Calculated properties

We ran HSE06+D3 on PF3 in P213 and found that its theoretical smallest direct gap is 7.55 eV, its mass density is 1.92 g/cm^3 and its energy relative to competing phases is 36 meV per atom.